Simulation summary

We ran HSE06 on the As-Sc pair (AsN–ScGa) in gallium mononitride (GaN) (charge +2, spin 1, about Cs symmetry, nucleus: Ga with 3 N at 1.89 to 1.91 Å and 1 As at 2.41 Å, 2.41 Å from the atom with the most spin, mean of 2 alike) and found that its ⁶⁹Ga quadrupole coupling constant is 54.1 MHz, its asymmetry of the EFG tensor is 0.14, its local spin population from Voronoi analysis is 0.066 electrons, its l = 0 projected spin population in the atom's PAW sphere is -0.007 electrons, its spin-up minus spin-down p occupation in the atom's PAW sphere is 0.030 electrons and its integrated d spin density inside the atomic PAW sphere is 0.022 electrons.